DFT results

According to HSE06 hybrid DFT, Pb3Sn2Se5 [Immm] has an E_f of -0.52 eV atom⁻¹.
At the r2SCAN meta-GGA level, silicon on the gallium site (site 3 of 3) in Ga3AlP2As2 [Pm] (8.33% Si) shows a cell length a of 5.519 Å, a b lattice parameter of 3.964 Å, a c lattice constant of 7.839 Å, a mean dopant-site bond length (CN = 4) of 2.322 Å and a relative change in mean atomic volume of -0.344 %.
At the HSE06 hybrid DFT level, TaMoN (101) [P4/nmm] (11.4 Å film) shows an electron work function of 4.68 eV.
At the HSE06 hybrid DFT level, the (110) surface of HfZrRuRh [F-43m] (9.1 Å film) shows an electron work function of 4.24 eV.
At the r2SCAN meta-GGA level, PuB12 (001) [Fm-3m] (3.7 Å film) shows an average DOS within approximately ±0.2 eV of the Fermi level of 0.383 states/eV per atom, a spin polarization P close to the Fermi level of 37.04 % and a maximum local spin moment of 4.910 μB.
According to r2SCAN meta-GGA, La4N2SSe2 [C2/m] has an atomic volume of 24.6 Å³ per atom.
At the r2SCAN meta-GGA level, In7PdSb8 [P-4m2] (far pair) shows a minimum Pd–Pd separation of 6.418 Å.
According to PBEsol+D3(BJ), magnesium on the indium site in InGaSe3 [P2_1/m] (1 in 8) (remark: doubtful: it includes the strain energy of another functional's geometry) has a ΔE_sub of -0.79 eV.
According to HSE06 hybrid DFT, Hg substituting for Sb (site 2 of 3) in Ge2BiSb3Te8 [Cm] (1 in 9) (remark: doubtful: it includes the strain energy of another functional's geometry) has a ΔE_sub of 0.20 eV.
According to TM, the neutral nickel self-interstitial in Ca2CoNi3As4 [P-4m2] (30-atom cell, from the pure elements) (remark: doubtful: it includes the strain energy of another functional's geometry) has an E_f of 1.60 eV.
According to DFT (PBEsol), Rb5Hg19 [I4/m] has an average DOS within approximately ±0.4 eV of the Fermi level of 0.356 states/eV per atom.
According to mBEEF, As substituting for Bi in Au3Sn2Bi2 [C2/m] (25% As) has an average DOS within approximately ±0.4 eV of the Fermi level of 0.406 states/eV per atom.
At the r2SCAN+SOC level, Ti4InC2P [P-6m2] (remark: doubtful: it includes the strain energy of another functional's geometry) shows an E_f of -0.99 eV atom⁻¹.
At the r2SCAN meta-GGA level, nickel on the tungsten site in SrWO4 [C2/c] (1 in 4) shows a cell length a of 7.649 Å, a b lattice parameter of 12.00 Å, a c lattice constant of 5.412 Å, a mean dopant-site bond length (CN = 4) of 1.718 Å and a relative change in mean atomic volume of -0.203 %.
At the HSE06 hybrid DFT level, HfNi2Cu (100) [I4/mmm] (5.6 Å film) shows a calculated energy band gap of 0.00 eV.
According to DFT (PBEsol), Sc4BiSb2 [I-42d] has an average DOS within approximately ±0.4 eV of the Fermi level of 0.959 states/eV per atom.
According to optPBE-vdW, NaFeP (101) [P4/nmm] (16.4 Å film) has an average DOS within approximately ±0.2 eV of the Fermi level of 0.500 states/eV per atom, a spin polarization P close to the Fermi level of -9.14 % and a maximum local spin moment of 1.550 μB.
According to HSE06 hybrid DFT, Si7C5 [Pm] has an average DOS within approximately ±0.4 eV of the Fermi level of 0.123 states/eV per atom.
At the HSE06 hybrid DFT level, La4N2O3 [C2/m] shows a calculated energy band gap of 2.71 eV.
According to DFT (PBEsol), LiPrO2 (001) [P2_1/c] (5.5 Å film) has a net magnetization of 0.50 μB/atom.
According to WC, a neutral barium vacancy defect in Ba2Ag3In4Ga [P-4m2] (30-atom cell) has an average DOS within approximately ±0.4 eV of the Fermi level of 0.554 states/eV per atom.
According to DFT (PBEsol), silicon on the aluminum site (7-fold site) in SrCu2Al3 [Cmcm] (1 in 12) has a ΔE_sub of 0.02 eV.
According to N12, N substituting for S (next to 1 Cu and 3 In) in CuInS2 [R3m] (1 in 14) has a ΔE_sub of 1.48 eV.
According to DFT-LDA, Co2Cu5 (100) [C2/m] (8.2 Å film) has a net magnetization of 0.44 μB/atom.
According to HSE06+D3(BJ), a neutral sulfur vacancy defect (site 7 of 8) in WTiMo2S8 [P3m1] (36-atom cell, from the pure elements) (remark: doubtful: it includes the strain energy of another functional's geometry) has an E_f of 3.93 eV.
According to PET-MAD-S 1.6 (machine-learned potential), a neutral vanadium vacancy defect (12-fold site) in V5Cr [P6_3/mmc] (36-atom cell, V-rich) has an E_f of 2.31 eV.
According to DFT-LDA, lutetium on the hafnium site in HfS3 [P2_1/m] (1 in 8) (remark: doubtful) has a total spin moment per cell of 0.001 μB and a maximum local spin moment of 0.000 μB.
At the OFR2 level, LaPt [Cmcm] shows an average DOS within approximately ±0.4 eV of the Fermi level of 0.715 states/eV per atom.
According to DFT (PBEsol), a neutral zinc vacancy defect in Ti2RuZn [P4/mmm] (32-atom cell, from the pure elements) has an E_f of 1.94 eV.
According to HSE06 hybrid DFT, the (100) surface of tetragonal BaO2 [I4/mmm] (3.8 Å film) has a calculated smallest valence-to-conduction band gap at the same k-point of 3.951 eV.
At the r2SCAN meta-GGA level, La2ZnIn (110) [P4/mmm] (10.6 Å film) (remark: doubtful: the cells may differ in a second way, such as a distortion that only some of them made, so their differences needn't come from the stated change) shows an electron work function of 2.95 eV.
At the TASK level, Zn2HfO4 [Pbam] shows a calculated energy band gap of 4.28 eV.